Simulation summary

BaLa2NbN4 (Cmcm) by DFT-r2SCAN → average Bader volume of Ba 26.6 Å³, average Bader volume of La 20.8 Å³, average Bader volume of Nb 12.3 Å³, average Bader volume of N 17.4 Å³
C8H10FN3O5 (P21) by r2SCAN+rVV10 → nearest-neighbour H–O distance 0.97 Å, nearest-neighbour H–N distance 1.03 Å, nearest-neighbour C–H distance 1.08 Å, nearest-neighbour C–O distance 1.22 Å, nearest-neighbour C–N distance 1.28 Å, minimum N–N interatomic distance 1.34 Å
C20H24N2O6 (P-1) by DFT-HSE06 → computed direct band gap 3.65 eV, computed SOC-corrected band gap 3.59 eV
Cu-Zn compound Cu5Zn7 (C2/m) by DFT-r2SCAN → nearest-neighbour Cu–Zn distance 2.54 Å
Ni-Cu-Zn compound NiCuZn2 (P4/mmm) by DFT-r2SCAN → unscreened intraband plasma energy 7.40 eV, minimum principal-axis bare plasma energy ħω_p,min 6.65 eV, position of the lowest plasmon resonance 12.51 eV, quasi-static Q_LSPR (−ε1/ε2) at 633 nm 1.1, solar absorptance αs (opaque) 29 %, light transmittance τv of a 10 nm layer 41 %
Sc4NiAu2Zn (R-3m) by DFT-r2SCAN → electric field gradient Vzz at Ni 0.72 ×10²¹ V/m², electric field gradient asymmetry η at the nickel nucleus 0.00, abs(CQ) for Ni 2.82 MHz, highest NQR transition frequency for Ni 1.41 MHz, electric field gradient Vzz at Zn -1.24 ×10²¹ V/m², electric field gradient asymmetry η at the zinc nucleus 0.00
SrPd5Ge3 (strontium palladium germanide) (Cmcm) by DFT-r2SCAN → 4d orbital population per Pd atom (occupied states) 9.3, occupied Pd 4d band centre relative to EF -3.38 eV, 4s orbital population per Ge atom (occupied states) 1.5, occupied Ge 4s band centre relative to EF -9.00 eV, 4p orbital population per Ge atom (occupied states) 2.9, occupied Ge 4p band centre relative to EF -3.50 eV
BaFe(SeO4)2 (P-1) by r2SCAN+U shifted to the HSE06 gap → photon energy at which the direct absorption coefficient reaches 1 μm⁻¹ 3.71 eV, computed offset of the absorption onset above the band gap 0.96 eV, photon energy at which the direct absorption coefficient reaches 10 μm⁻¹ 5.65 eV, 589 nm absorption coefficient due to k-conserving transitions 0.00 per μm, η_max of an ideal 0.5 μm thick solar cell (direct transitions only) 0.9 %
Y3AgIn3Ge2 (P-62m) by DFT-r2SCAN → C_abs/V of a small sphere in water (400–700 nm) 12 μm²/μm³, C_abs/V of a small sphere in water (700–1350 nm) 4.8 μm²/μm³
La2CoTiO6 (lanthanum cobalt titanium oxide) (P21/c) by r2SCAN+U → average cobalt spin moment with its induced spin polarisation included 3 Bohr magnetons
Mg-Pd-Zn compound Mg2Pd3Zn3 (Pmmm) by DFT-r2SCAN → imaginary dielectric function ε2 (interband only) at 0.5 eV 88, imaginary dielectric function ε2 (interband only) at 0.75 eV 36, imaginary dielectric function ε2 (interband only) at 1 eV 23, imaginary dielectric function ε2 (interband only) at 1.25 eV 12, imaginary dielectric function ε2 (interband only) at 1.5 eV 7.8, imaginary dielectric function ε2 (interband only) at 2 eV 5.0
Sr2Ni5Ga4 (Fmmm) by DFT-r2SCAN → ρλ along the worst axis 33.9 ×10⁻¹⁶ Ω m²
Li3SbS3 (Pna21) by DFT-r2SCAN → bulk/shear modulus ratio 1.67, speed of sound (longitudinal) 4.24 km s⁻¹, transverse acoustic velocity 2.45 km s⁻¹, mean sound velocity vm 2.72 km s⁻¹, θ_Debye 300 K, minimum phonon thermal conductivity 0.70 W/mK
Sn6As2Se3S (C2/m) by r2SCAN+rVV10 → imaginary dielectric function ε2 (interband only) at 3 eV 18, imaginary dielectric function ε2 (interband only) at 5 eV 4.2
Ca-Au-In-Al compound CaAu3InAl (C2/c) by DFT-r2SCAN → average Bader volume of Ca 13.9 Å³, average Bader volume of Au 29.0 Å³, average Bader volume of In 21.7 Å³, average Bader volume of Al 7.5 Å³
Sc6Ni2Pt (Immm) by DFT-r2SCAN → reflectivity for light of wavelength 450 nm 49 %, reflectivity for light of wavelength 550 nm 55 %, reflectivity for light of wavelength 633 nm 57 %, reflectivity for light of wavelength 650 nm 57 %